Q: What does ωB97M-V/SMD//B3LYP-D4 give for the intermediate in the aqueous cleavage of the Ge-Si bond of Ge(SiH3)3-SiH3 (a cluster model of SiGe) by F⁻ with NH4⁺ (3 further explicit waters, etchant at 1 mol/L, its parts already together, direct path with no adduct; at this point: with the bond broken and a new group on the center)?
A: The IAO-derived charge of the germanium center is 0.31 e and the intrinsic atomic orbital (IAO) charge of the departing silicon is -0.26 e.